Calculated properties

Within ωB97X-D3(BJ), the first-order saddle point on the gas-phase ligand-exchange pathway from RuHCl₃ + BH₃ to RuH₂Cl₂ + BH₂Cl (triplet PES, step 2/2) is found to have a B-Cl distance (bond that the reaction forms) of 1.92 Å and a B-Cl Mayer bond order (bond that the reaction forms) of 0.82.

the BCl₂OCH₃ + CH₃OH → BCl(OCH₃)₂ + HCl protolysis transition state in the gas phase (on the S = 0 spin surface) was studied in ωB97X-D3(BJ), where its B-Cl distance (breaking bond) equals 2.40 Å, its B-Cl Mayer bond order (breaking bond) equals 0.49, its H-O distance (breaking bond) equals 1.11 Å, its H-O Mayer bond order (breaking bond) equals 0.56, its B-O distance (forming bond) equals 1.49 Å and its B-O Mayer bond order (forming bond) equals 0.91.